First-principles data

## hydroxylated anatase TiO2(001) slab with 4.7 terminally bound OH per nm² of surface, O atom (in CHO2; bonded to C, and to Ti of the surface; one of 2 alike) of the adsorbed product of the step OH* + HCOOH → O2CH* + H2O, coverage 0.78 per nm²
r²SCAN+rVV10 results
remark: the real surface's full reconstruction is left out; the product may have lower forms
internuclear distance of the oxygen-carbon bond: 1.26 Å
length of the O-Ti bond to the substrate: 2.05 Å
height relative to the topmost heavy atom of the surface before adsorption: 0.4 Å

## clean Cu2O(111), O atom (bonded to C; one of 5 alike) of intact adsorbed Mo(CO)6, coverage 0.81 per nm²
r²SCAN+rVV10 results
remark: another termination may be more stable; the surface is metastable, as it has a lower form; partly dissociated, with a bond stretched by over 18%; includes a rearrangement of the slab; a bond of the surface opens
internuclear distance of the oxygen-carbon bond: 1.14 Å
height relative to the topmost heavy atom of the surface before adsorption: 2.0 Å

## hydroxylated m-HfO2(-111) with 2.3 terminal OH, 2.3 bridging OH and 2.3 H2O per nm², O atom (bonded to C, and to Hf of the surface) of intact adsorbed Mo(CO)6, coverage 0.76 per nm²
r²SCAN+rVV10 results
internuclear distance of the oxygen-carbon bond: 1.15 Å
length of the O-Hf bond to the substrate: 2.58 Å
height relative to the topmost heavy atom of the surface before adsorption: 0.5 Å

## hydroxyl-covered wurtzite-type ZnO(0001) bearing 5.6 bridge-bonded OH groups per square nanometer, O atom (in C3H9O3Sn; bonded to C and Sn, and to Zn of the surface) of the adsorbed product of the step O-H* + Sn(OMe)4 → O-Sn(OMe)3* + MeOH, coverage 0.92 per nm²
r²SCAN+rVV10 results
remark: the slab has an unscreened polarization field; the product may have lower forms
internuclear distance of the oxygen-carbon bond: 1.41 Å
internuclear distance of the oxygen-tin bond: 2.08 Å
length of the O-Zn bond to the substrate: 2.01 Å
height relative to the topmost heavy atom of the surface before adsorption: 0.7 Å